Crystal, Case, Method, Remark, C_Q (e²qQ/h) of ¹¹⁵In [MHz], Quadrupolar asymmetry parameter ηQ
low-density amorphous InGaZnO4 (5.24 g/cm³), "In atom (bonded to 5 O at 2.09 to 2.17 Å), quenched sample no. 6, free of defects", DFT (r2SCAN), "such values missed their lab check, which had only other elements; a learned potential made the glass", -124, 0.87